compound	symmetry	system	theory	remark	result
ordered ZnSe0.5S0.5	#160	sulfur vacancy (V_{S})	DD-RSH-CAM	further charges may be stable	(2+/0) defect level above the top of the valence band 1.68 eV; (2+/0) defect level below the bottom of the conduction band 1.55 eV; (0/2−) defect level above the top of the valence band 2.87 eV; (0/2−) defect level below the bottom of the conduction band 0.36 eV
VLiRb2Cl6	#12	(31-1) face, terminated by 2 Cl, with Rb2LiVCl2 beneath, from the bulk band edges	r2SCAN+U	-	electron affinity χ 5.28 eV
Ga0.867P0.133N	P63mc	random alloy	DFT-r2SCAN	The cell didn't keep the structure that is given, since its atoms moved up to 1.1 Å from their sites, so its values are those of a distorted form	mean atomic volume 11.4 Å3/atom
krieselite (Al2GeO4F2)	-	oxygen on the fluorine site (O_{F}), in the growth environment that most promotes this defect	r2SCAN with HSE06 band edges	further charges may be stable	midgap formation energy 1.35 eV
Nb2P4O15	#4	oxygen vacancy (V_{O}), site 2a: 0.48 0.77 0.72	r2SCAN with HSE06 band edges	further charges may be stable	number of unpaired electrons in the +2 charge state 0.00; number of unpaired electrons in the +1 charge state 1; number of unpaired electrons in the 0 charge state 0.00
L-Mg2NF	-	fluorine vacancy (V_{F})	r2SCAN with HSE06 band edges	-	ZPL for capture of a valence-band hole (initial charge state 0) 2.29 eV; E_rel (h⁺ capture at q = 0) 0.86 eV; average phonon energy for hole capture in charge state 0 54 meV; lower-bound Huang-Rhys factor for capture of a hole by the defect with charge 0 16.0; classical hole capture barrier (q = 0) 0.60 eV; PL peak position for radiative hole capture by the 0 charge state 1.43 eV
Mg2Te3O8	#15	(001) face, O-terminated, with Te beneath	DFT-r2SCAN	-	γ_surf 0.50 J/m2
WCaSr2O6	#87	niobium substituting for tungsten (Nb_{W})	r2SCAN with HSE06 band edges	The perfect crystal gains by a distortion that a defect or a carrier set off in another calculation, so it is probably unstable at 0 K, and these numbers are for the undistorted form	ZPL energy for electron capture by the 0 charge state 3.10 eV; d_FC (electron capture, initial charge state 0) 1.12 eV; average phonon energy ⟨ħω⟩ for electron trapping at a defect of charge 0 60 meV; classical barrier for nonradiative electron capture in the 0 charge state 0.88 eV; PL peak position for radiative electron capture by the 0 charge state 1.99 eV; free-to-bound emission linewidth at 300 K (electron capture in charge state 0) 0.67 eV
GaCuTeS	#9	(010) face, Cu-terminated, with TeS beneath	DFT-r2SCAN	-	γ_surf 0.42 J/m2
ordered ZnSe0.2S0.8	#119	(001) face, terminated by a half-occupied layer of Zn, with S, Zn, S, Zn, S, Zn and S beneath, from the bulk band edges	DFT-HSE06	-	electron affinity χ 3.03 eV
SnLa3O2	#139	(001) face, terminated by a half-occupied layer of La, with O beneath	DFT-r2SCAN	-	γ_surf 0.87 J/m2
Al3FeMn2	#123	(001) face, Mn-terminated, with Al and Mn beneath and, on the other side, Al-terminated, with Fe beneath	DFT-r2SCAN	-	average surface formation energy 2.25 J/m2; average isotropic surface stress (positive = tensile) 0.0 N/m
LuH3	P-3c1	(10-11) surface, ending in 2 H over H, Lu, LuH3, Lu, 2 H, H, H, 2 H, Lu and LuH2	DFT-r2SCAN	-	isotropic part of the surface stress tensor (positive for tension) 0.8 N/m
V6O11	#2	-	DFT-r2SCAN	-	magnetic moment per atom 0.47 μB per atom
SmNaSe2	#166	zirconium substituting for samarium (Zr_{Sm}), in the growth environment that most promotes this defect	r2SCAN+rVV10 with HSE06 band edges	further charges may be stable	defect formation energy ΔH_D,q (q = +1, E_F = E_V) -1.66 eV; defect formation energy ΔH_D,q (q = 0, E_F = E_V) 0.38 eV; defect formation energy ΔH_D,q (q = -1, E_F = E_V) 3.04 eV
LaSbO4	#14	-	DFT-r2SCAN	-	nearest-neighbour bond length d(Sb–O) 1.93 Å; nearest-neighbour bond length d(La–O) 2.39 Å